formula; functional; remark; result
orthorhombic Li2PdO2 (011)/hexagonal AlN (10-10) heterointerface; r²SCAN+rVV10 with HSE06 band edges; -; "valence band offset E_v(Li2PdO2) − E_v(AlN) -1.13 eV; conduction band offset E_c(Li2PdO2) − E_c(AlN) -3.53 eV"
orthorhombic ThSe2 (001)/trigonal SrMg2As2 (0001) heterointerface; r²SCAN+rVV10 with HSE06 band edges; -; "valence band offset E_v(ThSe2) − E_v(SrMg2As2) -0.193 eV; conduction band offset E_c(ThSe2) − E_c(SrMg2As2) -1.00 eV"
P4mm BaTiO3(100) on Pa-3 RuS2(100); r²SCAN+rVV10; -; "ideal work of separation 0.942 J m⁻²; closest atomic contact across the interface 2.62 Å"
P-3m1 PtSe2(0001) on R-3m Bi2Te3(0001); r²SCAN+rVV10; this method failed a lab check: work of separation; ideal work of separation 0.266 J m⁻²
orthorhombic SrBi2Ta2O9 (110) covered by hexagonal WSe2 (0001); r²SCAN+rVV10; -; "ideal work of separation 0.380 J m⁻²; closest atomic contact across the interface 2.82 Å; interface dipole Δ -0.120 eV"
Ca0.5Pb0.5ZrO3/SrSnO3, pseudomorphic on LaScO3(001); a dielectric-dependent hybrid+SOC; -; "valence band offset E_v(Ca0.5Pb0.5ZrO3) − E_v(SrSnO3) 1.64 eV; theoretical E_g(Ca0.5Pb0.5ZrO3) 4.33 eV; theoretical E_g(SrSnO3) 4.25 eV"
I-42d ZnSnAs2(110) on I-42d CuInSe2(110); r²SCAN+rVV10 with HSE06 band edges; -; "valence band offset E_v(ZnSnAs2) − E_v(CuInSe2) 0.368 eV; conduction band offset E_c(ZnSnAs2) − E_c(CuInSe2) 0.270 eV"
cubic InP (111)B/rhombohedral InSe (0001) heterointerface; r²SCAN+rVV10 with HSE06 band edges; -; "valence band offset E_v(InP) − E_v(InSe) 1.09 eV; conduction band offset E_c(InP) − E_c(InSe) 1.35 eV"
MoSeTe/ZrSSe heterobilayer; HSE06 with r²SCAN's spin-orbit shift; unreliable, as it has next to no gap; "theoretical E_g(ZrSSe) 1.38 eV; theoretical E_g(MoSeTe) 1.59 eV"
β-Mg2V2O7 (001) covered by M'-GdTaO4 (010); r²SCAN+rVV10; -; "ideal work of separation 1.77 J m⁻²; closest atomic contact across the interface 2.03 Å; interface dipole Δ 0.275 eV"
I4/mmm Bi2O2Se(103) on R-3 Ba2BiSbO6(11-20); r²SCAN+rVV10; -; "ideal work of separation 0.770 J m⁻²; closest atomic contact across the interface 2.20 Å; interface dipole Δ 0.248 eV"
Im-3m K(110) on Fm-3m K2S(110), fit 2; r²SCAN+rVV10 with HSE06 band edges; this method failed a lab check: a barrier's change between two metals on one substrate; "electron injection barrier 0.777 eV; hole injection barrier 2.58 eV"
monoclinic LaTaO4 (100)/cubic GaAs (110) heterointerface; r²SCAN+rVV10 with HSE06 band edges; -; "valence band offset E_v(LaTaO4) − E_v(GaAs) -3.95 eV; conduction band offset E_c(LaTaO4) − E_c(GaAs) -0.259 eV"
cubic CsF (110) covered by orthorhombic BaI2 (101); r²SCAN+rVV10; -; "ideal work of separation 0.522 J m⁻²; closest atomic contact across the interface 2.39 Å; interface dipole Δ 1.82 eV"
β-Al0.25Ga1.75O3/β-Ga2O3, pseudomorphic on β-Ga2O3(010); a dielectric-dependent hybrid+SOC; -; "conduction band offset E_c(β-Ga2O3) − E_c(β-Al0.25Ga1.75O3) -0.221 eV; theoretical E_g(β-Al0.25Ga1.75O3) 5.24 eV; theoretical E_g(β-Ga2O3) 5.04 eV"
Fd-3m ScNi2(100) on I4/mmm Ba2ZrS4(001); r²SCAN+rVV10; this method failed a lab check: work of separation; ideal work of separation 1.96 J m⁻²